Computed values

Calculations on InAlO3 (P63/mmc) (temperature: 300, mass of: In, mass: 27.0) with Boltzmann equation in r2SCAN, with In's mass set to 27 yield a mean lattice thermal conductivity at 300 K by the Boltzmann equation in r2SCAN, with one element's mass changed of 40.73 W/(m K), a lattice thermal conductivity in its best direction at 300 K by the Boltzmann equation in r2SCAN, with one element's mass changed of 41.07 W/(m K), a lattice thermal conductivity in its worst direction at 300 K by the Boltzmann equation in r2SCAN, with one element's mass changed of 40.06 W/(m K), a ratio of the best direction's lattice thermal conductivity to the worst's at 300 K by the Boltzmann equation in r2SCAN, with one element's mass changed of 1.03, a mean lattice thermal conductivity with one isotope of each element at 300 K by the Boltzmann equation in r2SCAN, with one element's mass changed of 40.79 W/(m K) and a mean width of the phonons, as a share of their frequency, at 300 K by the Boltzmann equation in r2SCAN, with one element's mass changed of 0.85 %.
Calculations on ordered BeSiSb1.5P0.5 (C2) (temperature: 300, mass of: P, mass: 121.8) with Boltzmann equation in r2SCAN, with P's mass set to 121.8 yield a mean lattice thermal conductivity at 300 K by the Boltzmann equation in r2SCAN, with one element's mass changed of 71.83 W/(m K), a lattice thermal conductivity in its best direction at 300 K by the Boltzmann equation in r2SCAN, with one element's mass changed of 74.44 W/(m K), a lattice thermal conductivity in its worst direction at 300 K by the Boltzmann equation in r2SCAN, with one element's mass changed of 70.37 W/(m K), a ratio of the best direction's lattice thermal conductivity to the worst's at 300 K by the Boltzmann equation in r2SCAN, with one element's mass changed of 1.06, a mean lattice thermal conductivity with one isotope of each element at 300 K by the Boltzmann equation in r2SCAN, with one element's mass changed of 79.10 W/(m K) and a mean width of the phonons, as a share of their frequency, at 300 K by the Boltzmann equation in r2SCAN, with one element's mass changed of 0.18 %.
Calculations on calcite-type gallium borate (temperature: 300, mass of: Ga, mass: 27.0) with Boltzmann equation in r2SCAN, with Ga's mass set to 27 yield a mean lattice thermal conductivity at 300 K by the Boltzmann equation in r2SCAN, with one element's mass changed of 28.08 W/(m K), a lattice thermal conductivity in its best direction at 300 K by the Boltzmann equation in r2SCAN, with one element's mass changed of 28.49 W/(m K), a lattice thermal conductivity in its worst direction at 300 K by the Boltzmann equation in r2SCAN, with one element's mass changed of 27.87 W/(m K), a ratio of the best direction's lattice thermal conductivity to the worst's at 300 K by the Boltzmann equation in r2SCAN, with one element's mass changed of 1.02, a mean lattice thermal conductivity with one isotope of each element at 300 K by the Boltzmann equation in r2SCAN, with one element's mass changed of 28.59 W/(m K) and a mean width of the phonons, as a share of their frequency, at 300 K by the Boltzmann equation in r2SCAN, with one element's mass changed of 0.78 %.
With Boltzmann equation in r2SCAN, with Sr's mass set to 40.1, we obtain for Sr3GeN3 (R-3) (temperature: 300, mass of: Sr, mass: 40.1) a mean lattice thermal conductivity at 300 K by the Boltzmann equation in r2SCAN, with one element's mass changed of 5.59 W/(m K), a lattice thermal conductivity in its best direction at 300 K by the Boltzmann equation in r2SCAN, with one element's mass changed of 5.76 W/(m K), a lattice thermal conductivity in its worst direction at 300 K by the Boltzmann equation in r2SCAN, with one element's mass changed of 5.26 W/(m K), a ratio of the best direction's lattice thermal conductivity to the worst's at 300 K by the Boltzmann equation in r2SCAN, with one element's mass changed of 1.09, a mean lattice thermal conductivity with one isotope of each element at 300 K by the Boltzmann equation in r2SCAN, with one element's mass changed of 5.63 W/(m K) and a mean width of the phonons, as a share of their frequency, at 300 K by the Boltzmann equation in r2SCAN, with one element's mass changed of 1.84 %.
With Boltzmann equation in r2SCAN+rVV10, with Si's mass set to 72.6, we obtain for Sr4SiP4 (P-43n) (temperature: 300, mass of: Si, mass: 72.6) a mean lattice thermal conductivity at 300 K by the Boltzmann equation in r2SCAN, with one element's mass changed of 3.84 W/(m K), a lattice thermal conductivity in its best direction at 300 K by the Boltzmann equation in r2SCAN, with one element's mass changed of 3.84 W/(m K), a lattice thermal conductivity in its worst direction at 300 K by the Boltzmann equation in r2SCAN, with one element's mass changed of 3.84 W/(m K), a ratio of the best direction's lattice thermal conductivity to the worst's at 300 K by the Boltzmann equation in r2SCAN, with one element's mass changed of 1.00, a mean lattice thermal conductivity with one isotope of each element at 300 K by the Boltzmann equation in r2SCAN, with one element's mass changed of 3.84 W/(m K) and a mean width of the phonons, as a share of their frequency, at 300 K by the Boltzmann equation in r2SCAN, with one element's mass changed of 1.74 %.
Calculations on KYTe2 (R-3m) (temperature: 300, mass of: K, mass: 133.0) with Boltzmann equation in r2SCAN, with K's mass set to 133 yield a mean lattice thermal conductivity at 300 K by the Boltzmann equation in r2SCAN, with one element's mass changed of 2.04 W/(m K), a lattice thermal conductivity in its best direction at 300 K by the Boltzmann equation in r2SCAN, with one element's mass changed of 2.30 W/(m K), a lattice thermal conductivity in its worst direction at 300 K by the Boltzmann equation in r2SCAN, with one element's mass changed of 1.53 W/(m K), a ratio of the best direction's lattice thermal conductivity to the worst's at 300 K by the Boltzmann equation in r2SCAN, with one element's mass changed of 1.50, a mean lattice thermal conductivity with one isotope of each element at 300 K by the Boltzmann equation in r2SCAN, with one element's mass changed of 2.06 W/(m K) and a mean width of the phonons, as a share of their frequency, at 300 K by the Boltzmann equation in r2SCAN, with one element's mass changed of 1.84 %.
With Boltzmann equation in r2SCAN, with Pr's mass set to 87.6, we obtain for orthorhombic praseodymium scandate (temperature: 300, mass of: Pr, mass: 87.6) a mean lattice thermal conductivity at 300 K by the Boltzmann equation in r2SCAN, with one element's mass changed of 5.59 W/(m K), a lattice thermal conductivity in its best direction at 300 K by the Boltzmann equation in r2SCAN, with one element's mass changed of 5.81 W/(m K), a lattice thermal conductivity in its worst direction at 300 K by the Boltzmann equation in r2SCAN, with one element's mass changed of 5.15 W/(m K), a ratio of the best direction's lattice thermal conductivity to the worst's at 300 K by the Boltzmann equation in r2SCAN, with one element's mass changed of 1.13, a mean lattice thermal conductivity with one isotope of each element at 300 K by the Boltzmann equation in r2SCAN, with one element's mass changed of 5.59 W/(m K) and a mean width of the phonons, as a share of their frequency, at 300 K by the Boltzmann equation in r2SCAN, with one element's mass changed of 2.11 %.
Calculations on Cd3BeTe4 (P-43m) (temperature: 300, mass of: Cd, mass: 200.6) with Boltzmann equation in r2SCAN, with Cd's mass set to 200.6 yield a mean lattice thermal conductivity at 300 K by the Boltzmann equation in r2SCAN, with one element's mass changed of 3.61 W/(m K), a lattice thermal conductivity in its best direction at 300 K by the Boltzmann equation in r2SCAN, with one element's mass changed of 3.61 W/(m K), a lattice thermal conductivity in its worst direction at 300 K by the Boltzmann equation in r2SCAN, with one element's mass changed of 3.61 W/(m K), a ratio of the best direction's lattice thermal conductivity to the worst's at 300 K by the Boltzmann equation in r2SCAN, with one element's mass changed of 1.00, a mean lattice thermal conductivity with one isotope of each element at 300 K by the Boltzmann equation in r2SCAN, with one element's mass changed of 3.69 W/(m K) and a mean width of the phonons, as a share of their frequency, at 300 K by the Boltzmann equation in r2SCAN, with one element's mass changed of 1.41 %.
Calculations on Ag3Hg2In3Te8 (P-4) (temperature: 300, mass of: Hg, mass: 65.4) with Boltzmann equation in r2SCAN+rVV10, with Hg's mass set to 65.4 yield a mean lattice thermal conductivity at 300 K by the Boltzmann equation in r2SCAN, with one element's mass changed of 1.03 W/(m K), a lattice thermal conductivity in its best direction at 300 K by the Boltzmann equation in r2SCAN, with one element's mass changed of 1.04 W/(m K), a lattice thermal conductivity in its worst direction at 300 K by the Boltzmann equation in r2SCAN, with one element's mass changed of 1.02 W/(m K), a ratio of the best direction's lattice thermal conductivity to the worst's at 300 K by the Boltzmann equation in r2SCAN, with one element's mass changed of 1.02, a mean lattice thermal conductivity with one isotope of each element at 300 K by the Boltzmann equation in r2SCAN, with one element's mass changed of 1.03 W/(m K) and a mean width of the phonons, as a share of their frequency, at 300 K by the Boltzmann equation in r2SCAN, with one element's mass changed of 5.62 %.
With Boltzmann equation in r2SCAN+D4, with S's mass set to 79, we obtain for orthorhombic GeS (Pnma) (temperature: 300, mass of: S, mass: 79.0) a mean lattice thermal conductivity at 300 K by the Boltzmann equation in r2SCAN, with one element's mass changed of 5.21 W/(m K), a lattice thermal conductivity in its best direction at 300 K by the Boltzmann equation in r2SCAN, with one element's mass changed of 10.12 W/(m K), a lattice thermal conductivity in its worst direction at 300 K by the Boltzmann equation in r2SCAN, with one element's mass changed of 1.51 W/(m K), a ratio of the best direction's lattice thermal conductivity to the worst's at 300 K by the Boltzmann equation in r2SCAN, with one element's mass changed of 6.70, a mean lattice thermal conductivity with one isotope of each element at 300 K by the Boltzmann equation in r2SCAN, with one element's mass changed of 5.35 W/(m K) and a mean width of the phonons, as a share of their frequency, at 300 K by the Boltzmann equation in r2SCAN, with one element's mass changed of 1.10 %.
Calculations on scheelite-type sodium pertechnetate (temperature: 300, mass of: Na, mass: 107.9) with Boltzmann equation in r2SCAN, with Na's mass set to 107.9 yield a mean lattice thermal conductivity at 300 K by the Boltzmann equation in r2SCAN, with one element's mass changed of 0.80 W/(m K), a lattice thermal conductivity in its best direction at 300 K by the Boltzmann equation in r2SCAN, with one element's mass changed of 0.84 W/(m K), a lattice thermal conductivity in its worst direction at 300 K by the Boltzmann equation in r2SCAN, with one element's mass changed of 0.72 W/(m K), a ratio of the best direction's lattice thermal conductivity to the worst's at 300 K by the Boltzmann equation in r2SCAN, with one element's mass changed of 1.17, a mean lattice thermal conductivity with one isotope of each element at 300 K by the Boltzmann equation in r2SCAN, with one element's mass changed of 0.81 W/(m K) and a mean width of the phonons, as a share of their frequency, at 300 K by the Boltzmann equation in r2SCAN, with one element's mass changed of 6.23 %.
Calculations on ordered Hg0.75Cd0.25Te (P-43m) (temperature: 300, mass of: Cd, mass: 200.6) with Boltzmann equation in r2SCAN+rVV10, with Cd's mass set to 200.6 (remark: without scattering by electrons) yield a mean lattice thermal conductivity at 300 K by the Boltzmann equation in r2SCAN, with one element's mass changed of 0.67 W/(m K), a lattice thermal conductivity in its best direction at 300 K by the Boltzmann equation in r2SCAN, with one element's mass changed of 0.67 W/(m K), a lattice thermal conductivity in its worst direction at 300 K by the Boltzmann equation in r2SCAN, with one element's mass changed of 0.67 W/(m K), a ratio of the best direction's lattice thermal conductivity to the worst's at 300 K by the Boltzmann equation in r2SCAN, with one element's mass changed of 1.00, a mean lattice thermal conductivity with one isotope of each element at 300 K by the Boltzmann equation in r2SCAN, with one element's mass changed of 0.67 W/(m K) and a lattice thermal conductivity along a at 300 K by the Boltzmann equation in r2SCAN, with one element's mass changed of 0.67 W/(m K).
Calculations on tetragonal calcium tungstate (temperature: 300, mass of: W, mass: 96.0) with Boltzmann equation in r2SCAN, with W's mass set to 96 yield a mean lattice thermal conductivity at 300 K by the Boltzmann equation in r2SCAN, with one element's mass changed of 3.16 W/(m K), a lattice thermal conductivity in its best direction at 300 K by the Boltzmann equation in r2SCAN, with one element's mass changed of 3.24 W/(m K), a lattice thermal conductivity in its worst direction at 300 K by the Boltzmann equation in r2SCAN, with one element's mass changed of 3.00 W/(m K), a ratio of the best direction's lattice thermal conductivity to the worst's at 300 K by the Boltzmann equation in r2SCAN, with one element's mass changed of 1.08, a mean lattice thermal conductivity with one isotope of each element at 300 K by the Boltzmann equation in r2SCAN, with one element's mass changed of 3.17 W/(m K) and a mean width of the phonons, as a share of their frequency, at 300 K by the Boltzmann equation in r2SCAN, with one element's mass changed of 2.69 %.
With Boltzmann equation in r2SCAN, with Sr's mass set to 40.1, we obtain for monoclinic strontium orthosilicate (temperature: 300, mass of: Sr, mass: 40.1) a mean lattice thermal conductivity at 300 K by the Boltzmann equation in r2SCAN, with one element's mass changed of 2.44 W/(m K), a lattice thermal conductivity in its best direction at 300 K by the Boltzmann equation in r2SCAN, with one element's mass changed of 3.06 W/(m K), a lattice thermal conductivity in its worst direction at 300 K by the Boltzmann equation in r2SCAN, with one element's mass changed of 2.06 W/(m K), a ratio of the best direction's lattice thermal conductivity to the worst's at 300 K by the Boltzmann equation in r2SCAN, with one element's mass changed of 1.48, a mean lattice thermal conductivity with one isotope of each element at 300 K by the Boltzmann equation in r2SCAN, with one element's mass changed of 2.45 W/(m K) and a mean width of the phonons, as a share of their frequency, at 300 K by the Boltzmann equation in r2SCAN, with one element's mass changed of 2.95 %.
Calculations on AgMg2InS4 (Cm) (temperature: 300, mass of: Mg, mass: 112.0) with Boltzmann equation in r2SCAN+rVV10, with Mg's mass set to 112 yield a mean lattice thermal conductivity at 300 K by the Boltzmann equation in r2SCAN, with one element's mass changed of 1.26 W/(m K), a lattice thermal conductivity in its best direction at 300 K by the Boltzmann equation in r2SCAN, with one element's mass changed of 1.73 W/(m K), a lattice thermal conductivity in its worst direction at 300 K by the Boltzmann equation in r2SCAN, with one element's mass changed of 1.00 W/(m K), a ratio of the best direction's lattice thermal conductivity to the worst's at 300 K by the Boltzmann equation in r2SCAN, with one element's mass changed of 1.74, a mean lattice thermal conductivity with one isotope of each element at 300 K by the Boltzmann equation in r2SCAN, with one element's mass changed of 1.29 W/(m K) and a mean width of the phonons, as a share of their frequency, at 300 K by the Boltzmann equation in r2SCAN, with one element's mass changed of 3.03 %.
Calculations on ordered CuGa0.5Al0.5S2 (I-4) (temperature: 300, mass of: Al, mass: 10.8) with Boltzmann equation in r2SCAN, with Al's mass set to 10.8 yield a mean lattice thermal conductivity at 300 K by the Boltzmann equation in r2SCAN, with one element's mass changed of 7.26 W/(m K), a lattice thermal conductivity in its best direction at 300 K by the Boltzmann equation in r2SCAN, with one element's mass changed of 7.37 W/(m K), a lattice thermal conductivity in its worst direction at 300 K by the Boltzmann equation in r2SCAN, with one element's mass changed of 7.05 W/(m K), a ratio of the best direction's lattice thermal conductivity to the worst's at 300 K by the Boltzmann equation in r2SCAN, with one element's mass changed of 1.05, a mean lattice thermal conductivity with one isotope of each element at 300 K by the Boltzmann equation in r2SCAN, with one element's mass changed of 7.29 W/(m K) and a mean width of the phonons, as a share of their frequency, at 300 K by the Boltzmann equation in r2SCAN, with one element's mass changed of 2.20 %.